{"compound": "amorphous InGaZnO4 with a low mass density of 5.24 g cm⁻³", "system": "mean spectrum of 64 random O atoms, pristine, broadened by 1 eV, energies aligned to the experimental peak of ZnO", "method": "LAK with a full core hole on r²SCAN geometries", "remark": "such values missed their lab check; a learned potential made the glass", "onset energy of the oxygen K-edge NEXAFS spectrum at the 0.25 Mb level [eV]": 531.92, "O K-edge XAS centroid (528–548 eV) [eV]": 538.48, "O K-edge absorption peak energy (single peak) [eV]": 534.3}
{"compound": "amorphous Ga-Zn-O with Ga:Zn = 2:1", "system": "O atom (neighbours Zn at 1.86 Å (which has 3 O), Ga at 1.90 Å (4 O), Ga at 1.90 Å (4 O); 3.92 Å from the defect) at an O vacancy (charge +2; the missing O was bonded to 2 Ga and 1 Zn; nearest metals Ga at 2.0 Å, Ga at 2.3 Å, Zn at 2.5 Å, Ga at 3.1 Å and Ga at 3.4 Å), 1 eV broadening applied, energy calibrant: measured ZnO peak", "method": "r²SCAN with a full core hole", "remark": "such values missed their lab check; a learned potential made the glass; includes a lasting rearrangement of the glass", "onset energy of the oxygen K-edge NEXAFS spectrum at the 0.25 Mb level [eV]": 532.48, "O K-edge XAS centroid (528–548 eV) [eV]": 538.51, "O K-edge absorption peak energy (single peak) [eV]": 533.8}
{"compound": "amorphous multicomponent oxide with In, Ga and Zn cations in a mole ratio of 1:3:2", "system": "O atom (neighbours Ga at 1.86 Å (which has 4 O), Zn at 1.95 Å (4 O), Zn at 1.97 Å (4 O), In at 2.32 Å (6 O)), pristine, quenched model 7, 1 eV broadening, energies calibrated against the measured ZnO peak", "method": "r²SCAN with a full core hole", "remark": "such values missed their lab check; a learned potential made the glass", "onset energy of the oxygen K-edge NEXAFS spectrum at the 0.25 Mb level [eV]": 533.00, "O K-edge XAS centroid (528–548 eV) [eV]": 538.68, "X-ray absorption peak energy E_p (O K edge, 1st of 3 peaks) [eV]": 535.3, "O K-edge photoabsorption peak location (no. 2 of 3) [eV]": 538.1, "O K-edge XAS peak energy E_peak (3rd of 3) [eV]": 544.2}
{"compound": "amorphous Ga-Zn oxide (Ga:Zn = 1:1)", "system": "O atom (neighbours Ga at 1.80 Å (which has 4 O), Zn at 1.94 Å (5 O), Zn at 1.96 Å (4 O)), defect-free, quenched sample 2, 1 eV broadening, energy scale calibrated to ZnO's measured peak", "method": "r²SCAN with half a core hole", "remark": "such values missed their lab check; a learned potential made the glass", "onset energy of the oxygen K-edge NEXAFS spectrum at the 0.25 Mb level [eV]": 532.04, "O K-edge XAS centroid (528–548 eV) [eV]": 539.12, "X-ray absorption peak energy E_p (O K edge, 1st of 3 peaks) [eV]": 536.0, "O K-edge photoabsorption peak location (no. 2 of 3) [eV]": 539.5, "O K-edge XAS peak energy E_peak (3rd of 3) [eV]": 542.2}
{"compound": "amorphous-phase Ga2O3", "system": "O atom (neighbours Ga at 1.90 Å (which has 4 O), Ga at 1.90 Å (4 O), Ga at 1.98 Å (5 O)), pristine, quenched model 8, 1 eV broadening, energies calibrated against the measured ZnO peak", "method": "LAK with a full core hole on r²SCAN geometries", "remark": "such values missed their lab check; a learned potential made the glass", "onset energy of the oxygen K-edge NEXAFS spectrum at the 0.25 Mb level [eV]": 532.99, "O K-edge XAS centroid (528–548 eV) [eV]": 538.91, "X-ray absorption peak energy E_p (O K edge, 1st of 3 peaks) [eV]": 534.9, "O K-edge photoabsorption peak location (no. 2 of 3) [eV]": 538.4, "O K-edge XAS peak energy E_peak (3rd of 3) [eV]": 547.1}
{"compound": "amorphous In-Ga oxide (In:Ga = 2:1)", "system": "O atom (neighbours Ga at 1.84 Å (which has 4 O), In at 2.06 Å (5 O), In at 2.10 Å (6 O)), defect-free, quenched sample 8, rearranged to a lower form, 1 eV broadening, energy scale calibrated to ZnO's measured peak", "method": "r²SCAN with half a core hole", "remark": "such values missed their lab check; a learned potential made the glass", "onset energy of the oxygen K-edge NEXAFS spectrum at the 0.25 Mb level [eV]": 531.75, "O K-edge XAS centroid (528–548 eV) [eV]": 538.98, "X-ray absorption peak energy E_p (O K edge, 1st of 2 peaks) [eV]": 534.0, "O K-edge photoabsorption peak location (no. 2 of 2) [eV]": 538.0}
{"compound": "amorphous In-Zn-O with In:Zn = 2:1", "system": "O atom (neighbours Zn at 2.08 Å (which has 5 O), In at 2.11 Å (6 O), In at 2.11 Å (5 O), In at 2.50 Å (6 O)), pristine, quenched model 5, 1 eV broadening, energies calibrated against the measured ZnO peak", "method": "LAK with a full core hole on r²SCAN geometries", "remark": "such values missed their lab check; a learned potential made the glass", "onset energy of the oxygen K-edge NEXAFS spectrum at the 0.25 Mb level [eV]": 531.67, "O K-edge XAS centroid (528–548 eV) [eV]": 537.91, "X-ray absorption peak energy E_p (O K edge, 1st of 3 peaks) [eV]": 534.0, "O K-edge photoabsorption peak location (no. 2 of 3) [eV]": 536.8, "O K-edge XAS peak energy E_peak (3rd of 3) [eV]": 539.7}
{"compound": "amorphous In-Ga-O with In:Ga = 1:5", "system": "O atom (neighbours Ga at 1.82 Å (which has 4 O), Ga at 1.96 Å (5 O), In at 2.04 Å (5 O)), pristine, quenched model 3, 1 eV broadening, energies calibrated against the measured ZnO peak", "method": "LAK with a full core hole on r²SCAN geometries", "remark": "such values missed their lab check; a learned potential made the glass", "onset energy of the oxygen K-edge NEXAFS spectrum at the 0.25 Mb level [eV]": 532.07, "O K-edge XAS centroid (528–548 eV) [eV]": 538.91, "X-ray absorption peak energy E_p (O K edge, 1st of 2 peaks) [eV]": 534.8, "O K-edge photoabsorption peak location (no. 2 of 2) [eV]": 539.5}
{"compound": "amorphous In-Ga-Zn oxide (In:Ga:Zn = 1:1:2)", "system": "O atom (neighbours Zn at 1.96 Å (which has 4 O), In at 2.03 Å (4 O), In at 2.07 Å (5 O)), defect-free, quenched sample 8, 1 eV broadening, energy scale calibrated to ZnO's measured peak", "method": "r²SCAN with half a core hole", "remark": "such values missed their lab check; a learned potential made the glass", "onset energy of the oxygen K-edge NEXAFS spectrum at the 0.25 Mb level [eV]": 530.73, "O K-edge XAS centroid (528–548 eV) [eV]": 538.42, "X-ray absorption peak energy E_p (O K edge, 1st of 3 peaks) [eV]": 532.7, "O K-edge photoabsorption peak location (no. 2 of 3) [eV]": 538.0, "O K-edge XAS peak energy E_peak (3rd of 3) [eV]": 544.8}
{"compound": "amorphous Ga-Zn-O with Ga:Zn = 5:1", "system": "O atom (neighbours Ga at 1.86 Å (which has 5 O), Ga at 1.87 Å (5 O), Ga at 2.06 Å (5 O), Zn at 2.43 Å (5 O)), pristine, quenched model 5, 1 eV broadening, energies calibrated against the measured ZnO peak", "method": "r²SCAN with a full core hole", "remark": "such values missed their lab check; a learned potential made the glass", "onset energy of the oxygen K-edge NEXAFS spectrum at the 0.25 Mb level [eV]": 532.49, "O K-edge XAS centroid (528–548 eV) [eV]": 539.03, "X-ray absorption peak energy E_p (O K edge, 1st of 2 peaks) [eV]": 534.0, "O K-edge photoabsorption peak location (no. 2 of 2) [eV]": 540.9}
{"compound": "amorphous multicomponent oxide with In, Ga and Zn cations in a mole ratio of 3:1:1", "system": "O atom (neighbours Zn at 1.99 Å (which has 4 O), In at 2.15 Å (5 O), In at 2.15 Å (5 O), In at 2.17 Å (6 O); 2.56 Å from the defect) at an O vacancy (charge 0; the missing O was bonded to 4 In; nearest metals In at 1.8 Å, In at 2.1 Å, In at 2.4 Å, In at 2.6 Å and In at 3.8 Å), 1 eV broadening applied, energy calibrant: measured ZnO peak", "method": "r²SCAN with half a core hole", "remark": "such values missed their lab check; a learned potential made the glass", "onset energy of the oxygen K-edge NEXAFS spectrum at the 0.25 Mb level [eV]": 531.10, "O K-edge XAS centroid (528–548 eV) [eV]": 538.53, "X-ray absorption peak energy E_p (O K edge, 1st of 2 peaks) [eV]": 533.8, "O K-edge photoabsorption peak location (no. 2 of 2) [eV]": 537.7}
{"compound": "amorphous In-Zn-O with In:Zn = 5:1", "system": "O atom (neighbours In at 2.05 Å (which has 4 O), In at 2.07 Å (5 O), In at 2.11 Å (5 O); 2.75 Å from the defect) at an O vacancy (charge 0; the missing O was bonded to 3 In; nearest metals In at 1.9 Å, In at 2.5 Å, In at 2.5 Å, In at 3.1 Å and In at 3.3 Å), 1 eV broadening applied, energy calibrant: measured ZnO peak", "method": "r²SCAN with half a core hole", "remark": "such values missed their lab check; a learned potential made the glass; it may ionize in a larger cell", "onset energy of the oxygen K-edge NEXAFS spectrum at the 0.25 Mb level [eV]": 531.33, "O K-edge XAS centroid (528–548 eV) [eV]": 538.42, "X-ray absorption peak energy E_p (O K edge, 1st of 5 peaks) [eV]": 533.6, "O K-edge photoabsorption peak location (no. 2 of 5) [eV]": 536.0, "O K-edge XAS peak energy E_peak (3rd of 5) [eV]": 538.4, "energy of the 4th of 5 peaks in the oxygen K-edge X-ray absorption spectrum [eV]": 539.8}
{"compound": "amorphous Ga-Zn-O with Ga:Zn = 1:5", "system": "O atom (neighbours Zn at 1.91 Å (which has 4 O), Zn at 1.95 Å (4 O), Zn at 2.00 Å (4 O), Ga at 2.08 Å (5 O)), pristine, quenched model 1, 1 eV broadening, energies calibrated against the measured ZnO peak", "method": "LAK with a full core hole on r²SCAN geometries", "remark": "such values missed their lab check; a learned potential made the glass", "onset energy of the oxygen K-edge NEXAFS spectrum at the 0.25 Mb level [eV]": 532.21, "O K-edge XAS centroid (528–548 eV) [eV]": 538.60, "X-ray absorption peak energy E_p (O K edge, 1st of 2 peaks) [eV]": 534.6, "O K-edge photoabsorption peak location (no. 2 of 2) [eV]": 537.8}
{"compound": "amorphous In-Ga-O with In:Ga = 3:1", "system": "O atom (neighbours In at 2.10 Å (which has 5 O), In at 2.20 Å (5 O), In at 2.24 Å (5 O), In at 2.36 Å (6 O)), pristine, quenched model 7, 1 eV broadening, energies calibrated against the measured ZnO peak", "method": "r²SCAN with half a core hole", "remark": "such values missed their lab check; a learned potential made the glass", "onset energy of the oxygen K-edge NEXAFS spectrum at the 0.25 Mb level [eV]": 531.38, "O K-edge XAS centroid (528–548 eV) [eV]": 538.09, "X-ray absorption peak energy E_p (O K edge, 1st of 2 peaks) [eV]": 533.5, "O K-edge photoabsorption peak location (no. 2 of 2) [eV]": 539.2}
{"compound": "amorphous multicomponent oxide with In, Ga and Zn cations in a mole ratio of 3:1:2", "system": "O atom (neighbours Ga at 1.87 Å (which has 4 O), Ga at 1.88 Å (4 O), Ga at 1.89 Å (4 O)), pristine, quenched model 7, 1 eV broadening, energies calibrated against the measured ZnO peak", "method": "r²SCAN with a full core hole", "remark": "such values missed their lab check; a learned potential made the glass", "onset energy of the oxygen K-edge NEXAFS spectrum at the 0.25 Mb level [eV]": 533.05, "O K-edge XAS centroid (528–548 eV) [eV]": 538.71, "X-ray absorption peak energy E_p (O K edge, 1st of 4 peaks) [eV]": 535.2, "O K-edge photoabsorption peak location (no. 2 of 4) [eV]": 538.2, "O K-edge XAS peak energy E_peak (3rd of 4) [eV]": 539.7, "energy of the 4th of 4 peaks in the oxygen K-edge X-ray absorption spectrum [eV]": 546.7}
{"compound": "amorphous In-Ga-Zn oxide (In:Ga:Zn = 5:1:6)", "system": "O atom (neighbours Zn at 2.01 Å (which has 4 O), In at 2.09 Å (4 O), In at 2.24 Å (5 O), In at 2.28 Å (6 O); 2.61 Å from the defect) at an O vacancy (charge 0; the missing O was bonded to 3 In and 1 Zn; nearest metals Zn at 1.6 Å, In at 2.1 Å, In at 2.3 Å, In at 2.8 Å and In at 2.9 Å), 1 eV broadening, energy scale calibrated to ZnO's measured peak", "method": "r²SCAN with a full core hole", "remark": "such values missed their lab check; a learned potential made the glass", "onset energy of the oxygen K-edge NEXAFS spectrum at the 0.25 Mb level [eV]": 531.39, "O K-edge XAS centroid (528–548 eV) [eV]": 538.28, "X-ray absorption peak energy E_p (O K edge, 1st of 4 peaks) [eV]": 533.6, "O K-edge photoabsorption peak location (no. 2 of 4) [eV]": 536.1, "O K-edge XAS peak energy E_peak (3rd of 4) [eV]": 541.2, "energy of the 4th of 4 peaks in the oxygen K-edge X-ray absorption spectrum [eV]": 543.5}
{"compound": "amorphous In-Ga-Zn oxide (In:Ga:Zn = 3:2:1)", "system": "O atom (neighbours Ga at 1.84 Å (which has 4 O), In at 2.12 Å (5 O), In at 2.21 Å (6 O); 2.47 Å from the defect) at an O vacancy (charge 0; the missing O was bonded to 2 In and 2 Ga; nearest metals Ga at 1.7 Å, Ga at 1.8 Å, In at 2.0 Å, In at 2.4 Å and In at 3.5 Å), 1 eV broadening, energy scale calibrated to ZnO's measured peak", "method": "LAK with a full core hole on r²SCAN geometries", "remark": "such values missed their lab check; a learned potential made the glass; includes a lasting rearrangement of the glass", "onset energy of the oxygen K-edge NEXAFS spectrum at the 0.25 Mb level [eV]": 531.69, "O K-edge XAS centroid (528–548 eV) [eV]": 538.29, "X-ray absorption peak energy E_p (O K edge, 1st of 2 peaks) [eV]": 534.1, "O K-edge photoabsorption peak location (no. 2 of 2) [eV]": 537.9}
{"compound": "amorphous In-Ga-O with In:Ga = 1:1", "system": "O atom (neighbours Ga at 1.82 Å (which has 4 O), In at 2.07 Å (5 O), In at 2.09 Å (6 O)), pristine, quenched model 7, 1 eV broadening, energies calibrated against the measured ZnO peak", "method": "r²SCAN with half a core hole", "remark": "such values missed their lab check; a learned potential made the glass", "onset energy of the oxygen K-edge NEXAFS spectrum at the 0.25 Mb level [eV]": 532.05, "O K-edge XAS centroid (528–548 eV) [eV]": 539.02, "X-ray absorption peak energy E_p (O K edge, 1st of 4 peaks) [eV]": 533.7, "O K-edge photoabsorption peak location (no. 2 of 4) [eV]": 538.3, "O K-edge XAS peak energy E_peak (3rd of 4) [eV]": 544.7, "energy of the 4th of 4 peaks in the oxygen K-edge X-ray absorption spectrum [eV]": 547.0}
{"compound": "amorphous multicomponent oxide with In, Ga and Zn cations in a mole ratio of 4:2:3", "system": "O atom (of a hydroxyl; neighbours Zn at 1.97 Å (which has 4 O), In at 2.11 Å (5 O); H at 0.967 Å; 0.97 Å from the defect) at interstitial H (charge +1; as a hydroxyl; nearest metals Zn at 2.5 Å, In at 2.6 Å, Ga at 2.6 Å, In at 3.3 Å and Ga at 3.4 Å), 1 eV broadening applied, energy calibrant: measured ZnO peak", "method": "r²SCAN with half a core hole", "remark": "such values missed their lab check; a learned potential made the glass; includes a lasting rearrangement of the glass", "onset energy of the oxygen K-edge NEXAFS spectrum at the 0.25 Mb level [eV]": 533.40, "O K-edge XAS centroid (528–548 eV) [eV]": 539.90, "X-ray absorption peak energy E_p (O K edge, 1st of 2 peaks) [eV]": 537.9, "O K-edge photoabsorption peak location (no. 2 of 2) [eV]": 542.5}
{"compound": "amorphous multicomponent oxide with In, Ga and Zn cations in a mole ratio of 1:4:1", "system": "O atom (neighbours Ga at 1.85 Å (which has 5 O), Ga at 1.87 Å (5 O), Ga at 1.99 Å (5 O)), pristine, quenched model 5, 1 eV broadening, energies calibrated against the measured ZnO peak", "method": "r²SCAN with half a core hole", "remark": "such values missed their lab check; a learned potential made the glass", "onset energy of the oxygen K-edge NEXAFS spectrum at the 0.25 Mb level [eV]": 532.80, "O K-edge XAS centroid (528–548 eV) [eV]": 539.28, "X-ray absorption peak energy E_p (O K edge, 1st of 3 peaks) [eV]": 535.0, "O K-edge photoabsorption peak location (no. 2 of 3) [eV]": 538.2, "O K-edge XAS peak energy E_peak (3rd of 3) [eV]": 540.7}